Task: estimate the r²SCAN+U and HSE06 result for SrNi2V2O8 [No. 110].
Answer: largest longitudinal piezoelectric stress constant 0.76 C/m², max. longitudinal piezo coefficient d 5.4 pC/N, maximum shear piezoelectric coefficient d 4.4 pC/N, magnitude of the hydrostatic piezoelectric coefficient dh 4.6 pC/N, piezoelectric voltage constant g33 maximized over crystal orientation 43.3 mV m/N and maximum k_t² 3.1 %

Task: estimate the r2SCAN result for Ca2YSbO6 [No. 146].
Answer: largest longitudinal piezoelectric stress constant 1.54 C/m², max. longitudinal piezo coefficient d 12.7 pC/N, maximum shear piezoelectric coefficient d 11.7 pC/N, magnitude of the hydrostatic piezoelectric coefficient dh 5.7 pC/N, piezoelectric voltage constant g33 maximized over crystal orientation 77.4 mV m/N and maximum k_t² 8.7 %

Task: estimate the r²SCAN+rVV10 and r²SCAN result for SrP [No. 189].
Answer: largest longitudinal piezoelectric stress constant 0.10 C/m², max. longitudinal piezo coefficient d 1.9 pC/N, maximum shear piezoelectric coefficient d 3.8 pC/N, magnitude of the hydrostatic piezoelectric coefficient dh 0.0 pC/N, piezoelectric voltage constant g33 maximized over crystal orientation 22.4 mV m/N and maximum k_t² 0.1 %

Task: estimate the r2SCAN result for LaMg2H7 [No. 92].
Answer: largest longitudinal piezoelectric stress constant 0.00 C/m², max. longitudinal piezo coefficient d 0.0 pC/N, maximum shear piezoelectric coefficient d 1.3 pC/N, magnitude of the hydrostatic piezoelectric coefficient dh 0.0 pC/N, piezoelectric voltage constant g33 maximized over crystal orientation 0.0 mV m/N and maximum k_t² 0.0 %

Q: What does r2SCAN give for GaAl2P3 [No. 9]?
A: The largest longitudinal piezoelectric stress constant is 0.05 C/m², the max. longitudinal piezo coefficient d is 0.4 pC/N, the maximum shear piezoelectric coefficient d is 0.6 pC/N, the magnitude of the hydrostatic piezoelectric coefficient dh is 0.0 pC/N, the piezoelectric voltage constant g33 maximized over crystal orientation is 4.0 mV m/N and the maximum k_t² is 0.0 %.

Task: estimate the r2SCAN result for LuY15O24 [No. 5].
Answer: largest longitudinal piezoelectric stress constant 0.03 C/m², max. longitudinal piezo coefficient d 0.1 pC/N, maximum shear piezoelectric coefficient d 0.3 pC/N, magnitude of the hydrostatic piezoelectric coefficient dh 0.1 pC/N, piezoelectric voltage constant g33 maximized over crystal orientation 1.3 mV m/N and maximum k_t² 0.0 %

Task: estimate the r²SCAN+rVV10 and r²SCAN result for Ag3TaS4 [No. 215].
Answer: largest longitudinal piezoelectric stress constant 0.03 C/m², max. longitudinal piezo coefficient d 2.6 pC/N, maximum shear piezoelectric coefficient d 4.6 pC/N, magnitude of the hydrostatic piezoelectric coefficient dh 0.0 pC/N, piezoelectric voltage constant g33 maximized over crystal orientation 60.5 mV m/N and maximum k_t² 0.1 %

Task: estimate the r²SCAN+rVV10 and r²SCAN result for In2Se2S [No. 109].
Answer: largest longitudinal piezoelectric stress constant 0.16 C/m², max. longitudinal piezo coefficient d 5.3 pC/N, maximum shear piezoelectric coefficient d 12.2 pC/N, magnitude of the hydrostatic piezoelectric coefficient dh 2.4 pC/N, piezoelectric voltage constant g33 maximized over crystal orientation 73.1 mV m/N and maximum k_t² 1.1 %